Simulation summary

At the r²SCAN level, Cu6P2Sr (space group P4/mmm) shows an EFG tensor eigenvalue Vzz for Sr of -1.20 ×10²¹ V/m², an asymmetry parameter of the electric field gradient at Sr of 0.00, a modulus of the strontium nuclear quadrupole coupling e²Qq/h of 8.87 MHz, a maximum strontium nuclear quadrupole resonance (NQR) frequency of 1.48 MHz, an EFG tensor eigenvalue Vzz for P of 4.85 ×10²¹ V/m² and an asymmetry parameter of the electric field gradient at P of 0.00.
According to r²SCAN, Sm5Si3C (space group P63/mcm) has a plasma energy ħω_p of 1.75 eV, a root mean square (RMS) electron velocity on the Fermi surface of 1.78 ×10⁵ m/s, a resistivity–mean free path product (ρλ) of 32.3 ×10⁻¹⁶ Ω m², a lowest Drude plasma frequency of 1.02 eV, a largest principal value of ωp of 2.66 eV and a resistivity × MFP along the best axis of 15.1 ×10⁻¹⁶ Ω m².